Crystal	Symmetry	Case	Method	Result
TiPt8	I4/mmm	-	PBEsol+DMFT	maximum long-time d-shell magnetic moment in the paramagnetic phase 0.000 μB; largest instantaneous d-shell magnetic moment 1.543 μB; m*/m_band 1.004
trigonal GaBNP(11-20) surface	P3m1	6.4-Å-thick slab	r2SCAN+D4	ionization potential (IP) 5.48 eV
monoclinic Mn2ZnGa9	Cm	two solute atoms near each other	CHGNet 0.3.0 (machine-learned potential)	energy of the pair relative to the two isolated defects 0.032 eV
TiAu	-	(100) surface slab, about 14 Å thick, with silver in place of the outermost gold	HSE12s	theoretical E_g 0.00 eV